Computed values

At the PBEsol on HSE06 geometries level, a substitutional cobalt dopant (CoSi) in Si-I (charge -1, spin 1, about Cs symmetry, nucleus: Si with 1 Co at 2.31 Å and 3 Si at 2.34 to 2.35 Å, 2.31 Å from the atom with the most spin) (remark: the isotropic part lacks core polarization) shows a ²⁹Si isotropic hyperfine coupling constant of -16.9 MHz and an axial spin-dipolar term b of the ²⁹Si A-tensor (A∥ = a_iso + 2b) of -6.44 MHz.